Simulation summary

Task: estimate the PBE0 result for O on N's site next to a vacancy of N in beta-Si3N4 in P63/m (remark: the host may rearrange around O_N–v_N(-3); the host may rearrange around O_N–v_N(-4); O_N–v_N(-4) may not be converged).
Answer: transition level above valence band (-3/-4) 5.71 eV

Task: estimate the r2SCAN meta-GGA result for Ag4P2S7 in C2/c.
Answer: formation energy -0.26 eV per atom